When KMnSe2 in I-4m2 is calculated with GGA-PBEsol, the ρ is 4.129 g/cm^3, the mean nearest-neighbour distance is 2.640 angstrom, the a-axis lattice constant is 3.879 angstrom and the mean Se-site bond distance (CN = 2) is 2.396 angstrom.
We ran r2SCAN meta-GGA on Mg6IrRh2Cu3 in C2/m (at 12 GPa) (remark: without LO-TO splitting) and found that its highest Γ-point phonon frequency is 392 1/cm.